formation of YCl2 and CH3Cl from YCl3 and CH3 via gas-phase abstraction / PBE0-D3(BJ)//ωB97X-D3(BJ) (remark: the same calculation in ωB97M-V missed its lab check on activation energies; the saddle lies below the separated products) / enthalpy of the doublet transition state relative to the separated reactants at 298 K 111.1 kJ mol⁻¹
gas-phase abstraction Ti(CH3)2Cp2 + H → Ti(CH2)(CH3)Cp2 + H2 / PW6B95-D3(BJ)//ωB97X-D3(BJ) (remark: the same calculation in ωB97M-V missed its lab check on activation energies) / enthalpy of the doublet transition state relative to the separated reactants at 298 K 9.7 kJ mol⁻¹